Computed values

Task: estimate the HSE06 on r2SCAN geometries result for sulfur-doped P6₃mc InN with 2.78% substitution on the nitrogen sublattice (8.9×10²⁰ dopant atoms/cm³) (non-SOC calculation, ordered array of neutral impurities, host at its undoped r2SCAN lattice constants) (remark: not checked against measurements).
Answer: Fermi-surface band velocity as a fraction of the undoped band's, corrected for folding by the dopant superlattice 1.01, band-unfolding weight on the Fermi surface 98 %, proportion of the band's wavefunction weight on S sites at E = EF 1.0 % and projected weight of the undoped band on the atom to be replaced, at the Fermi surface 1.7 %

Task: estimate the LAK on r2SCAN geometries result for SiGe (space group F-43m) doped with 7.3×10²⁰ cm⁻³ V occupying 3.12% of the Ge sublattice (ordered alloy, periodically repeated neutral dopants, lattice constants fixed at the undoped r2SCAN values, no SOC) (remark: not checked against measurements; the mass is rough, as the band is strongly mixed).
Answer: Fermi-surface band velocity as a fraction of the undoped band's, corrected for folding by the dopant superlattice 0.71

Task: estimate the LAK on r2SCAN geometries result for In-site-doped InGaZnO₄ (R3m, Y/(Y + In) = 6.25 at.%, N_Y = 7.7×10²⁰ cm⁻³) (crystal with separate Ga and Zn layers, neutral dopants in a periodic supercell, undoped r2SCAN lattice parameters, without SOC) (remark: not checked against measurements).
Answer: doped-to-undoped conduction band velocity ratio at the filling level for one electron per dopant, corrected for supercell band folding 1.01, unfolded conduction-band spectral weight at the Fermi level expected for one electron per dopant 97 %, proportion of conduction-band wavefunction weight on Y sites at EF assuming one electron per dopant 0.4 % and site-projected conduction-band weight (replaced atom, before doping, at the level reached with one electron per dopant) 1.8 %

Q: What does LAK on r2SCAN geometries give for Cl-substituted rutile GeO₂ (P42/mnm) ([Cl] = 7.5×10²⁰ cm⁻³, 1.04% of O sites) (non-SOC calculation, ordered array of neutral impurities, host at its undoped r2SCAN lattice constants) (remark: not checked against measurements)?
A: The Fermi-surface band velocity as a fraction of the undoped band's, corrected for folding by the dopant superlattice is 0.98, the band-unfolding weight on the Fermi surface is 97 %, the proportion of the band's wavefunction weight on Cl sites at E = EF is 1.0 % and the projected weight of the undoped band on the atom to be replaced, at the Fermi surface is 0.4 %.

Task: estimate the TASK on r2SCAN geometries result for boron-doped P6₃mc GaN with 1.39% substitution on the gallium sublattice (6.1×10²⁰ dopant atoms/cm³) (non-SOC calculation, ordered array of neutral impurities, host at its undoped r2SCAN lattice constants) (remark: not checked against measurements).
Answer: doped-to-undoped conduction band velocity ratio at the filling level for one electron per dopant, corrected for supercell band folding 0.99, unfolded conduction-band spectral weight at the Fermi level expected for one electron per dopant 99 %, proportion of conduction-band wavefunction weight on B sites at EF assuming one electron per dopant 0.3 % and site-projected conduction-band weight (replaced atom, before doping, at the level reached with one electron per dopant) 0.5 %

Task: estimate the r2SCAN result for MgZnO₂ (Pmc21) with 3.12% of the O sites occupied by H (1.3×10²¹ cm⁻³) (ordered alloy, periodic array of neutral dopants, site beside 2 Mg and 2 Zn, at the undoped r2SCAN lattice, site symmetry m, no spin-orbit coupling) (remark: not checked against measurements; another form is close in energy, and other methods may prefer it).
Answer: Fermi-surface band velocity as a fraction of the undoped band's, corrected for folding by the dopant superlattice 0.79, band-unfolding weight on the Fermi surface 77 %, proportion of the band's wavefunction weight on H sites at E = EF 0.9 % and projected weight of the undoped band on the atom to be replaced, at the Fermi surface 2.1 %

Q: What does r2SCAN give for La-substituted cubic SrTiO₃ (Pm-3m) ([La] = 1.0×10²¹ cm⁻³, 6.25% of Sr sites) (non-SOC calculation, ordered array of neutral impurities, host at its undoped r2SCAN lattice constants) (remark: not checked against measurements; forms that distort the whole host were lower)?
A: The Fermi-surface band velocity as a fraction of the undoped band's, corrected for folding by the dopant superlattice is 0.98, the band-unfolding weight on the Fermi surface is 99 %, the proportion of the band's wavefunction weight on La sites at E = EF is 0.3 % and the projected weight of the undoped band on the atom to be replaced, at the Fermi surface is 0.1 %.

Task: estimate the LAK on r2SCAN geometries result for Sc-doped In₂O₃ (Ia-3, 4.8×10²⁰ cm⁻³, 1.56% of In sites substituted) (ordered neutral dopants, site CN = 6 (O neighbors), undoped-host lattice (r2SCAN), site sym. 2, w/o SOC) (remark: not checked against measurements; another form is close in energy, and other methods may prefer it).
Answer: doped-to-undoped conduction band velocity ratio at the filling level for one electron per dopant, corrected for supercell band folding 0.99, unfolded conduction-band spectral weight at the Fermi level expected for one electron per dopant 99 %, proportion of conduction-band wavefunction weight on Sc sites at EF assuming one electron per dopant 0.2 % and site-projected conduction-band weight (replaced atom, before doping, at the level reached with one electron per dopant) 0.9 %